DFT results

Compound & Symmetry & Theory & Enthalpy of mixing ΔH$_{mix}$ from the I41md end members In$_{2}$S$_{2}$Se and Al$_{2}$S$_{2}$Se [meV atom⁻¹] \\
\hline
monoclinic ordered Al$_{1.5}$In$_{0.5}$S$_{2}$Se & Cm & optB88-vdW & -1.737 \\